Calculated properties

[rVV10] SbPbF7 in P-1: formation enthalpy = -2.43 eV/atom
[HSE06+D3(BJ)] V2MoSe6 in P1, P1 order (remark: doubtful: it includes the strain energy of another functional's geometry): formation enthalpy = -0.68 eV/atom